First-principles data

| crystal | symmetry | system | theory | remark | ionization potential (IP) [eV] | experimental value |
|---|---|---|---|---|---|---|
| HfZrO4 | Pmmn | (010) surface, 5.4 Å film | DFT-PBE | - | 4.85 | - |
| B1 rubidium hydride(110) | - | 8.4 Å thick film | DFT-PBEsol | - | 3.15 | - |
| alpha-Sn | Fd-3m | (110) surface, 9.4 Å film, hydrogen-capped | DFT (LDA) | - | 4.74 | - |
| MgHg$_{2}$S$_{3}$(11$\bar{2}$0) | P3m1 | 4.1 Å thick film | DFT-PBEsol | - | 5.90 | - |
| Nb2O5 | Pmmn | (010) surface, 6.4 Å film | DFT-PBE | - | 5.75 | Nb2O5 (phase not stated): ionisation energy 7.79 eV |
| CuI | P3m1 | sheet, 2 layers | PBE+D3(BJ)+SOC | - | 4.38 | CuI (F-43m): ionisation energy 5.2 eV |
| wurtzite AlN | P63mc | (10-10) surface, 8.1 Å film | hybrid DFT (HSE06) | - | 6.48 | AlN (P63mc): ionisation energy 9.5 eV (air-exposed epitaxial film, unchanged after sputter and anneal, synchrotron ARUPS) |
| bismuth telluride chloride (BiTeCl) | P6$_{3}$mc | 2D sheet, 2 ML | HSE06@PBE | doubtful | 7.20 | - |
| boron nitride (BN) | P$\bar{6}$m2 | 2D sheet, 1-layer slab | WC | - | 5.89 | - |
| 1T-tin(IV) selenide | - | 2D sheet, 2 ML | MS2 | - | 6.15 | - |
| θ-Al2O3 | C2/m | (100) surface, 17.2 Å film | PBE+D3(BJ) | - | 7.04 | - |
| Mo$_{2}$SSe$_{3}$ | P2/m | 2D sheet, 1-layer slab | vdW-DF-cx | doubtful | 5.40 | - |
| CdSiAs2 | R3m | (11-20) surface, 4.1 Å film | DFT-PBEsol | - | 5.44 | - |
| PbGeS$_{3}$ | P2$_{1}$/c | 2D sheet, 2 ML | HSE06@PBE | - | 6.42 | - |
| Hf$_{3}$S$_{5}$Se | - | 2D sheet | DFT-PBEsol | - | 6.28 | - |
| wurtzite CdS | P63mc | (11-20) surface, 8.4 Å film | PBE0@PBE | - | 7.17 | CdS (P63mc): ionisation energy 7.21 eV |
| Ba$_{2}$SnPbO$_{6}$(100) | I4/m | 5.9 Å thick film | DFT-PBEsol | - | 5.36 | - |
| CGeSi$_{4}$(010) | Imm2 | 3.6 Å thick film | DFT-PBE | - | 4.36 | - |
| Mg$_{2}$ZnO$_{3}$(010) | C2/m | 4.5 Å thick film | HSE06@PBE | - | 6.30 | - |
| GaAlAs$_{2}$(010) | Cm | 10.1 Å thick film | DFT (LDA) | - | 5.18 | - |
| wurtzite SiGe | P63mc | (11-20) surface, 7.8 Å film, hydrogen-capped | DFT (LDA) | - | 4.91 | - |
| 4H-cadmium(II) iodide | P6$_{3}$mc | 2D sheet, 1-layer slab | PBE+D3(BJ) | - | 6.28 | - |
| In$_{3}$GaP$_{4}$(11$\bar{2}$0) | R3m | 8.2 Å thick film | DFT-PBEsol | - | 5.29 | - |
| SnGeSi | P3m1 | (11-20) surface, 8.3 Å film, hydrogen-capped | DFT (r2SCAN) | - | 4.64 | - |